DFT results

## H-transfer step from adsorbed CH₂CHO to the Mo(321) surface, CH₂CHO* → CHCHO* + H*
optB88-vdW//rev-vdW-DF2 results
remark: the same calculation in rev-vdW-DF2 missed its lab check
forward activation barrier from the adsorbed reactant: 0.54 eV

## the reaction Ru(C6H6)(chd)* → Ru(cyclo[CCHCHCHCHCH])(chd)* + H* on Ru(0001) precovered with 5.0 O per nm², 1.59 nm² cell, chd: 1,3-cyclohexadiene
rev-vdW-DF2 results
remark: this method missed its lab check on clean surfaces' barriers
forward activation barrier from the adsorbed reactant: 0.56 eV
ΔETS relative to the clean surface (gas-phase reference for both): -0.01 eV